HSE06 ΔSCF on r2SCAN+rVV10 geometries predicts that a surface Si atom (bonded to H and 2 Si, and to O of the adsorbate; 0.2 Å above the adsorbate-free surface's top heavy atom) beside reacted N2O (split into N2 (with no bond to the surface) and O (on Si)) on Si(111) surface with each outermost Si atom capped by one H atom (coverage 0.87 × 10¹⁴ cm⁻²) (remark: other products may be lower) has a core-level Si 2p3/2 binding energy (from the vacuum level of the adsorbate-free surface, calibrated to one measured line) of 104.88 eV and a core-level Si 2p3/2 binding-energy shift (relative to the substrate's own line) of 0.82 eV.

PBEsol ΔSCF on r2SCAN+rVV10 geometries gives a Si atom (in a molecule with no bond to the surface; bonded to 3 O and C) of intact adsorbed (3-aminopropyl)triethoxysilane on amorphous SiO2 surface with OH at an areal density of 4.1 nm⁻² (coverage 0.69 × 10¹⁴ cm⁻²) (remark: its lab check passed, but had no case like this; one small patch, and a learned potential made the glass; the surface is metastable, as it has a lower form) a core-level Si 2p3/2 binding energy (from the vacuum level of the adsorbate-free surface, calibrated to one measured line) of 107.45 eV and a core-level Si 2p3/2 binding-energy shift (relative to the substrate's own line) of -1.14 eV.